BaPdZnAl (R3m), neutral Pd-on-Zn antisite, 32-atom cell, from the pure elements / PET-OMat-S (machine-learned potential) / defect formation enthalpy ΔHf: -0.49 eV
Hf3SnN2 (P63/mmc), neutral Hf vacancy (6-fold site), 36-atom cell, from the pure elements / DFT (r2SCAN) / defect formation enthalpy ΔHf: 2.65 eV
triclinic ordered SnS1.5Te0.5 (No. 1), neutral Te vacancy (site 2 of 2), 24-atom cell, from the pure elements / HSE06+D3(BJ) (remark: doubtful: it includes the strain energy of another functional's geometry) / defect formation enthalpy ΔHf: 0.91 eV
trigonal HfNTi (No. 156), neutral antisite Ti on the Hf sublattice, 27-atom cell, from the pure elements / SG4 (remark: doubtful: it includes the strain energy of another functional's geometry) / defect formation enthalpy ΔHf: 0.01 eV
monoclinic ordered Hg0.25Zn0.75Te (No. 6), neutral Te vacancy (site 3 of 4), 32-atom cell, from the pure elements / DFT (PBEsol) / defect formation enthalpy ΔHf: 1.94 eV
tetragonal AsCa2K2P (No. 99), neutral Ca vacancy, 24-atom cell, from the pure elements / SevenNet-l3i5 (machine-learned potential) / defect formation enthalpy ΔHf: 2.77 eV
In8N5As3 (P3m1), neutral In vacancy (site 4 of 8), 48-atom cell, from the pure elements / r2SCAN+SOC / defect formation enthalpy ΔHf: -0.04 eV
monoclinic Pb3SeSn3Te5 (No. 10), neutral Pb vacancy (next to 2 Se and 4 Te), 24-atom cell, from the pure elements / DFT (LDA) / defect formation enthalpy ΔHf: 1.23 eV
NdPd3S4 (Pm-3n), neutral Nd vacancy, 32-atom cell, from the pure elements / DFT (PBEsol) / defect formation enthalpy ΔHf: 5.93 eV
monoclinic Cd5HgS3Se3 (No. 8), neutral S self-interstitial, 36-atom cell, from the pure elements / DFT (LDA) (remark: doubtful: it includes the strain energy of another functional's geometry) / defect formation enthalpy ΔHf: 0.65 eV
cubic CuMgPdZr (No. 216), neutral antisite Pd on the Mg sublattice, 32-atom cell, from the pure elements / hybrid DFT (HSE06) (remark: doubtful: it includes the strain energy of another functional's geometry) / defect formation enthalpy ΔHf: -0.07 eV
monoclinic HgC4N2H4Br2 (No. 12), neutral Br vacancy, 26-atom cell, from the pure elements / r2SCAN+D4 (remark: doubtful: it includes the strain energy of another functional's geometry) / defect formation enthalpy ΔHf: 2.40 eV
cubic Ba6NNa16 (No. 229), neutral Ba self-interstitial, 46-atom cell, from the pure elements / hybrid DFT (HSE06) (remark: doubtful: it includes the strain energy of another functional's geometry) / defect formation enthalpy ΔHf: 0.95 eV
trigonal Ag3C6CdKN6 (No. 149), neutral H at an interstitial site, 34-atom cell, from the pure elements / mBEEF (remark: doubtful: it includes the strain energy of another functional's geometry) / defect formation enthalpy ΔHf: 1.60 eV
tetragonal BiMgRb (No. 129), neutral Bi vacancy, 24-atom cell, from the pure elements / r2SCAN+rVV10 (remark: doubtful: it includes the strain energy of another functional's geometry) / defect formation enthalpy ΔHf: 3.40 eV
Al6N4PSb (Cm), neutral Al vacancy (site 1 of 6), 24-atom cell, from the pure elements / mBEEF (remark: doubtful: it includes the strain energy of another functional's geometry) / defect formation enthalpy ΔHf: 2.32 eV
monoclinic S5Se3Sn2Ti2 (No. 8), neutral S vacancy (site 3 of 4), 24-atom cell, from the pure elements / DFT (PBEsol) / defect formation enthalpy ΔHf: 0.86 eV
ScPd7P2 (I4/mmm), neutral P-on-Pd antisite (11-fold site), 30-atom cell, from the pure elements / DFT (r2SCAN) / defect formation enthalpy ΔHf: 1.82 eV
tetragonal Pd2Rh5Ru (No. 139), neutral Rh vacancy (next to 8 Rh and 4 Ru), 32-atom cell, from the pure elements / DFT (PBEsol) / defect formation enthalpy ΔHf: 2.50 eV
orthorhombic AsCu3Se4 (No. 31), neutral Cu vacancy (site 1 of 2), 32-atom cell, from the pure elements / DFT (LDA) (remark: doubtful: it includes the strain energy of another functional's geometry) / defect formation enthalpy ΔHf: 0.62 eV
Zr2AgIn (I4/mmm), neutral In vacancy, 32-atom cell, from the pure elements / DFT (PBEsol) / defect formation enthalpy ΔHf: 2.77 eV
trigonal C4NbTa6V (No. 156), neutral antisite vanadium on the Nb sublattice, 48-atom cell, from the pure elements / DFT (PBEsol) / defect formation enthalpy ΔHf: 0.27 eV
tetragonal Cu2HfSc3 (No. 123), neutral antisite Sc on the Hf sublattice, 24-atom cell, from the pure elements / PET-MAD-S 1.6 (machine-learned potential) / defect formation enthalpy ΔHf: 0.04 eV
Hg2TeBr3 (P21/c), neutral Hg vacancy (4-fold site), 24-atom cell, from the pure elements / HSE06+D3(BJ) (remark: doubtful: it includes the strain energy of another functional's geometry) / defect formation enthalpy ΔHf: 1.94 eV
monoclinic Au2Ca3Ga7 (No. 12), neutral H at an interstitial site, 36-atom cell, from the pure elements / r2SCAN+rVV10 (remark: doubtful: it includes the strain energy of another functional's geometry) / defect formation enthalpy ΔHf: 0.33 eV
hexagonal Br2HK (No. 194), neutral H self-interstitial, 32-atom cell, from the pure elements / WC (remark: doubtful: it includes the strain energy of another functional's geometry) / defect formation enthalpy ΔHf: 1.48 eV
Mg4NiCu2 (R-3m), neutral Mg-on-Ni antisite, 28-atom cell, from the pure elements / DFT (PBEsol) / defect formation enthalpy ΔHf: 0.59 eV
chalcopyrite CuGaTe2, neutral Cu vacancy, 32-atom cell, from the pure elements / DFT (PBEsol) / defect formation enthalpy ΔHf: 0.33 eV
rhombohedral Al2PtSr (No. 166), neutral Sr vacancy, 32-atom cell, from the pure elements / SevenNet-0 (machine-learned potential) / defect formation enthalpy ΔHf: 1.88 eV
monoclinic CoNi4Si10 (No. 12), neutral antisite Co on the Si sublattice (site 3 of 5), 45-atom cell, from the pure elements / hybrid DFT (HSE06) (remark: doubtful: it includes the strain energy of another functional's geometry) / defect formation enthalpy ΔHf: 0.21 eV
tetragonal Au5CuMn (No. 123), neutral Cu vacancy, 28-atom cell, from the pure elements / DFT (PBEsol) / defect formation enthalpy ΔHf: 0.53 eV
cubic HfRh2Zn (No. 225), neutral antisite Rh on the Hf sublattice, 32-atom cell, from the pure elements / DFT (r2SCAN) / defect formation enthalpy ΔHf: 3.15 eV